Mo1 N2 Nb1 [Pmma, #51]; MACE-MPA-0 (machine-learned potential) (remark: without LO-TO splitting); maximum zone-center phonon frequency (no LO-TO splitting) 572 1/cm
NiAg2Mn2O6 [R-3]; PET-OMat-S (machine-learned potential) (remark: not the ground state; without LO-TO splitting); maximum zone-center phonon frequency (no LO-TO splitting) 543 1/cm
CuAuInSn2 [P3m1]; HISS (remark: without LO-TO splitting); maximum zone-center phonon frequency (no LO-TO splitting) 190 1/cm
Au1 Cs5 O2 Se1 [P4/mmm, #123]; DFT-PBEsol (remark: without LO-TO splitting); maximum zone-center phonon frequency (no LO-TO splitting) 584 1/cm
CdMg5 [P-62m]; PET-MAD-S 1.6 (machine-learned potential) (remark: without LO-TO splitting); maximum zone-center phonon frequency (no LO-TO splitting) 260 1/cm
As2 Li1 Sr1 Zn1 [I-4m2, #119]; PET-MAD-S 1.6 (machine-learned potential) (remark: without LO-TO splitting); maximum zone-center phonon frequency (no LO-TO splitting) 380 1/cm
L12 Ti3Au; EAM (force field) (remark: without LO-TO splitting); maximum zone-center phonon frequency (no LO-TO splitting) 252 1/cm
Ge1 Se1 Te1 [P3m1, #156]; optB88-vdW (remark: without LO-TO splitting); maximum zone-center phonon frequency (no LO-TO splitting) 163 1/cm
C6H8As2O4S [P21/m]; rVV10 (remark: without LO-TO splitting); maximum zone-center phonon frequency (no LO-TO splitting) 3221 1/cm
Cu4AlGa3Te8 [P1]; PET-OMAD-S+D3(BJ) (machine-learned potential) (remark: without LO-TO splitting); maximum zone-center phonon frequency (no LO-TO splitting) 338 1/cm
Cr1 Fe5 Ga2 [I4/mmm, #139]; DFT-r2SCAN (remark: doubtful: it relaxed to a cell whose proportions differ from the given one's by over 8%; without LO-TO splitting); maximum zone-center phonon frequency (no LO-TO splitting) 298 1/cm
Rh1 Ru6 [R-3m, #166]; DFT-PBEsol (remark: without LO-TO splitting); maximum zone-center phonon frequency (no LO-TO splitting) 234 1/cm